First-principles data

DFT-r2SCAN gives La2(CN2)3 (C2/m, no. 12) a density of 4.01 g/cm³, an energy above competing phases of -336 meV/atom and a cohesive energy of 6.32 eV/atom.
DFT-r2SCAN gives Mo3N4 (P63mc, no. 186) a density of 7.49 g/cm³, an energy above competing phases of 317 meV/atom, a cohesive energy of 5.39 eV/atom and a states at Fermi level of 0.46 per eV per atom.
DFT-PBEsol predicts that ZrIrPt2 (P4/mmm, no. 123) has a density of 17.86 g/cm³, an energy above competing phases of 22 meV/atom and a states at Fermi level of 0.68 per eV per atom.
DFT-r2SCAN predicts that Mg4Be6O(PO4)6 (P23) has a density of 2.46 g/cm³, an energy above competing phases of 54 meV/atom and a cohesive energy of 5.68 eV/atom.
r2SCAN+rVV10 gives TlCoO2(OH)2 (Cm, no. 8) a density of 6.98 g/cm³, an energy above competing phases of 94 meV/atom and a cohesive energy of 3.95 eV/atom.
r2SCAN+rVV10 predicts that NaTa6Ni30Cu6Te6 (Cmmm, no. 65) has a density of 9.30 g/cm³, a cohesive energy of 5.10 eV/atom and a states at Fermi level of 0.287 per eV per atom.
DFT-r2SCAN gives TaRe (Pm-3m, no. 221) a density of 18.84 g/cm³, a cohesive energy of 8.26 eV/atom and a states at Fermi level of 0.207 per eV per atom.
DFT-r2SCAN predicts that PtSnF6 (R-3, no. 148) has a density of 6.19 g/cm³ and a cohesive energy of 3.79 eV/atom.
DFT-r2SCAN predicts that RhIrB2 (Pmma, no. 51) has a density of 11.88 g/cm³, an energy above competing phases of 60 meV/atom, a cohesive energy of 6.50 eV/atom and a states at Fermi level of 0.13 per eV per atom.
DFT-r2SCAN predicts that Na26Li2Mg24RhBi25 (P2, no. 3) has a density of 4.88 g/cm³, an energy above competing phases of 43 meV/atom, a cohesive energy of 2.22 eV/atom and a states at Fermi level of 0.17 per eV per atom.
DFT-r2SCAN gives Y2NiSi3 (Fmmm, no. 69) a density of 4.81 g/cm³, an energy above competing phases of -24 meV/atom, a cohesive energy of 5.39 eV/atom and a states at Fermi level of 0.43 per eV per atom.
DFT-r2SCAN gives HgZnBe2Te4 (I-4) a density of 6.15 g/cm³, an energy above competing phases of 19 meV/atom and a cohesive energy of 2.73 eV/atom.